thermal ALD cycle TaBr$_{5}$ → purge → SiH$_{3}$CH$_{3}$ → purge for TaSi$_{2}$ on the Si-terminated (10-12) surface of TaSi$_{2}$, doses: 10 Pa for 2 s then 100 Pa for 10 s, with 5 s purges by a mean-field microkinetic model on r2SCAN+rVV10//rev-vdW-DF2 (worse than guessing on published processes) (remark: this model missed its lab check; some by-products' volatility is assumed; saturation is unsure, as dense layers rebuild the surface; no growth of TaSi2, with solid TaC favoured; that may be false, as this functional puts deposition too far uphill) => net Si deposition per ALD cycle at 100 °C 0.00 atoms/nm², net Ta deposition per ALD cycle at 100 °C 0.00 atoms/nm²
thermal AB-cycle ALD of WSi2 (A = WBr5, B = SiH4) on Si-terminated tetragonal WSi2(112), doses: 10 Pa for 2 s then 100 Pa for 10 s, with 5 s purges by a mean-field microkinetic model on r2SCAN+rVV10//rev-vdW-DF2 (worse than guessing on published processes) (remark: this model missed its lab check; growth from the precursor alone may be false; some by-products' volatility is assumed; saturation is unsure, as dense layers rebuild the surface; etching; that may be false, as this functional puts deposition too far uphill) => net Si deposition per ALD cycle at 300 °C -0.42 atoms/nm², net W deposition per ALD cycle at 300 °C -0.21 atoms/nm²
thermal ALD of TiSi2 on Si-terminated C54-TiSi2(111) from Ti(N(CH3)2)4, then SiHCl3, then H2, doses: 10 Pa for 2 s then 100 Pa for 10 s then 100 Pa for 10 s, with 5 s purges by a mean-field microkinetic model on rev-vdW-DF2 (worse than guessing on published processes) (remark: this model missed its lab check; growth from the precursor alone may be false; the model has no sink for the precursor's carbon, so any that stays limits growth; saturation is unsure, as dense layers rebuild the surface; etching, with solid C favoured; that may be false, as this functional puts deposition too far uphill; the amount may depend on the film's assumed reach; the precursor alone deposits more if its residues can form a compound) => net Si deposition per ALD cycle at 300 °C -10 atoms/nm², net Ti deposition per ALD cycle at 300 °C -5.0 atoms/nm², net Si deposition per ALD cycle at 400 °C -10 atoms/nm², net Ti deposition per ALD cycle at 400 °C -5.0 atoms/nm²